CaSnSeO6 (space group No. 149) by DFT (r2SCAN) -> hole effective mass mh* harmonically averaged over directions 3.929 mₑ, modulus of rigidity (Hill average) 58.00 GPa, Young's modulus (Voigt–Reuss–Hill average) 148.8 GPa, second-order elastic constant C11 268.1 GPa, second-order elastic constant C12 125.4 GPa